DFT results

amorphous Ga-Zn oxide (Ga:Zn = 2:1), Ga atom (bonded to 5 O; to 4 O without the defect; 3.91 Å from the defect) at an O vacancy holding two H (charge 0; as two H on metals; the missing O was bonded to 2 Ga and 2 Zn; nearest metals Ga at 2.2 Å, Ga at 2.4 Å, Zn at 2.5 Å, Zn at 2.6 Å and Ga at 3.6 Å) by DFT (r2SCAN) (remark: not checked against measurements; a learned potential made the glass; with the core hole its sign may differ) -> initial-state Ga 1s core-level shift (CLS) from the mean Ga binding energy in the defect-free film 0.34 eV, change in the atom's initial-state Ga 1s binding energy on introducing the defect -0.23 eV
amorphous indium-gallium oxide (1:5 In:Ga), Ga atom (bonded to 5 O; 4.00 Å from the defect) at an O vacancy with one H 3.2 Å away (charge -1; as H on metal; the missing O was bonded to 3 Ga; the metals nearest to the vacant site are Ga at 1.6 Å, In at 1.8 Å, Ga at 2.1 Å, Ga at 3.1 Å and Ga at 3.4 Å) by DFT (r2SCAN) (remark: not checked against measurements; a learned potential made the glass; metals trap two of the electrons, and in HSE06 such forms are almost never as stable as charge +1; without the cell's charged background, about 0.2 eV higher per unit of positive charge; with the core hole its sign may differ) -> initial-state Ga 1s core-level shift (CLS) from the mean Ga binding energy in the defect-free film -0.22 eV, change in the atom's initial-state Ga 1s binding energy on introducing the defect -0.27 eV
amorphous Ga-Zn oxide (Ga:Zn = 5:1), Ga atom (neighbours O at 1.79, 1.79, 1.88 and 1.95 Å; nearest metal Ga at 2.62 Å; 2.44 Å from the defect) at an O vacancy (charge +2; the missing O was bonded to 2 Ga and 1 Zn; nearest metals Zn at 2.1 Å, Ga at 2.4 Å, Ga at 2.6 Å, Ga at 2.9 Å and Ga at 3.2 Å) by DFT (r2SCAN) (remark: not checked against measurements; a learned potential made the glass; without the cell's charged background, about 0.2 eV higher per unit of positive charge; with the core hole its sign may differ) -> initial-state Ga 1s core-level shift (CLS) from the mean Ga binding energy in the defect-free film 0.58 eV, change in the atom's initial-state Ga 1s binding energy on introducing the defect 0.71 eV
amorphous In-Ga-Zn oxide (In:Ga:Zn = 1:4:1), Ga atom (bonded to 4 O; 3.91 Å from the defect) at an O vacancy (charge 0; the missing O was bonded to 1 In and 2 Ga; nearest metals Ga at 1.3 Å, In at 1.9 Å, Ga at 2.0 Å, Zn at 3.3 Å and Ga at 3.4 Å) by DFT (r2SCAN) (remark: not checked against measurements; a learned potential made the glass; with the core hole its sign may differ) -> initial-state Ga 1s core-level shift (CLS) from the mean Ga binding energy in the defect-free film -0.08 eV, change in the atom's initial-state Ga 1s binding energy on introducing the defect -0.05 eV